Calculated properties

| Formula | Case | Method | Average length of the C–Ru bonds anchoring the molecules to the surface [Å] | Bader charge of the largest adsorbed moiety of a molecule, averaged over the molecules [e] | Dipole moment change per cell with respect to the uninhibited surface (positive end outward = positive) [e Å] |
|---|---|---|---|---|---|
| clean ruthenium (0001) surface | full inhibitor layer of 1,3-dimethylimidazol-2-ylidene (bound by IMe → C5H7N2* + ½ H2), 3.8 molecules per nm² in a 1.57 nm² surface cell | r2SCAN+rVV10 | 2.13 | -0.36 | 2.73 |